Calculated properties

Rh4MgLa2Si3 [P-4m2] | r2SCAN meta-GGA | mean Bader basin volume (La) 20.4 Å³ | mean Bader basin volume (Mg) 5.7 Å³ | mean Bader basin volume (Rh) 21.9 Å³ | mean Bader basin volume (Si) 15.4 Å³
W2AlMnO8 [P-1] | r2SCAN+U | mean Bader basin volume (Mn) 9.3 Å³ | mean Bader basin volume (Al) 3.4 Å³ | mean Bader basin volume (W) 9.3 Å³ | mean Bader basin volume (O) 12.2 Å³
β-tungsten trioxide [Pbcn] | r2SCAN meta-GGA | mean Bader basin volume (W) 9.0 Å³ | mean Bader basin volume (O) 14.6 Å³
Ru3Nb2Ta [Pmma] | r2SCAN meta-GGA | mean Bader basin volume (Ta) 12.9 Å³ | mean Bader basin volume (Nb) 13.5 Å³ | mean Bader basin volume (Ru) 18.3 Å³
MgSrSi [P63/mmc] | r2SCAN meta-GGA | mean Bader basin volume (Sr) 21.0 Å³ | mean Bader basin volume (Mg) 9.3 Å³ | mean Bader basin volume (Si) 50.1 Å³
MgCs2S2 [Ibam] | r2SCAN+rVV10 | mean Bader basin volume (Cs) 38.8 Å³ | mean Bader basin volume (Mg) 6.1 Å³ | mean Bader basin volume (S) 40.0 Å³
neptunium pentoxide [P2/c] | r2SCAN+U | mean Bader basin volume (Np) 15.9 Å³ | mean Bader basin volume (O) 16.4 Å³
Sn2Ag2La [P4/nmm] | r2SCAN meta-GGA | mean Bader basin volume (La) 25.2 Å³ | mean Bader basin volume (Ag) 22.7 Å³ | mean Bader basin volume (Sn) 26.3 Å³
IrNi [Pnma] | r2SCAN meta-GGA | mean Bader basin volume (Ni) 9.7 Å³ | mean Bader basin volume (Ir) 15.2 Å³
Zn3PtIr2Y3 [P-62m] | r2SCAN meta-GGA | mean Bader basin volume (Y) 14.6 Å³ | mean Bader basin volume (Ir) 27.8 Å³ | mean Bader basin volume (Pt) 25.2 Å³ | mean Bader basin volume (Zn) 15.6 Å³
ReCdO4F [C2/m] | r2SCAN meta-GGA | mean Bader basin volume (Cd) 14.4 Å³ | mean Bader basin volume (Re) 11.8 Å³ | mean Bader basin volume (O) 17.0 Å³ | mean Bader basin volume (F) 16.2 Å³
BaInNbO5 [C2/c] | r2SCAN meta-GGA | mean Bader basin volume (Ba) 24.3 Å³ | mean Bader basin volume (In) 15.1 Å³ | mean Bader basin volume (Nb) 8.9 Å³ | mean Bader basin volume (O) 15.4 Å³